DFT results

According to LAK on r2SCAN geometries, amorphous In-Ga-Zn oxide (In:Ga:Zn = 1:1:4) (defect-free) (remark: such values missed their lab check, which had only other elements; a learned potential made the glass) has a mean size of the quadrupole coupling C_Q of ¹¹⁵In (mean over 6 quenched samples) of 199 MHz, a mean size of the quadrupole coupling C_Q of ¹¹⁵In (lowest of 6 quenched samples) of 171 MHz, a mean size of the quadrupole coupling C_Q of ¹¹⁵In (highest of 6 quenched samples) of 233 MHz and a scatter (1σ) of the mean size of the quadrupole coupling C_Q of ¹¹⁵In (over 6 quenched samples) of 22 MHz. At the LAK on r2SCAN geometries level, the 24 In atoms in amorphous In-Zn-O with In:Zn = 1:2 (undefected host, quenched structure no. 6) (remark: such values missed their lab check, which had only other elements; a learned potential made the glass) shows a mean size of the quadrupole coupling C_Q of ¹¹⁵In (over all) of 201 MHz, a mean size of the quadrupole coupling C_Q of ¹¹⁵In (over the 15 bonded to 5 O) of 212 MHz and a mean size of the quadrupole coupling C_Q of ¹¹⁵In (over the 9 bonded to 6 O) of 183 MHz. At the LAK on r2SCAN geometries level, the 24 In atoms in amorphous In-Ga-O with In:Ga = 1:2 (undefected host, quenched structure no. 7) (remark: such values missed their lab check, which had only other elements; a learned potential made the glass) shows a mean size of the quadrupole coupling C_Q of ¹¹⁵In (over all) of 238 MHz, a mean size of the quadrupole coupling C_Q of ¹¹⁵In (over the 9 bonded to 5 O) of 238 MHz and a mean size of the quadrupole coupling C_Q of ¹¹⁵In (over the 13 bonded to 6 O) of 232 MHz. At the LAK on r2SCAN geometries level, the 18 In atoms in amorphous In-Zn oxide (In:Zn = 1:3) (defect-free, quenched sample 6) (remark: such values missed their lab check, which had only other elements; a learned potential made the glass) shows a mean size of the quadrupole coupling C_Q of ¹¹⁵In (over all) of 183 MHz, a mean size of the quadrupole coupling C_Q of ¹¹⁵In (over the 9 bonded to 5 O) of 157 MHz and a mean size of the quadrupole coupling C_Q of ¹¹⁵In (over the 8 bonded to 6 O) of 200 MHz.